Simulation summary

## Sr3InRhO6 (space group R-3c), substitutional Sn on the In site
r2SCAN with HSE06 band edges results
emission width at 300 K (hole capture at charge 0): 0.67 eV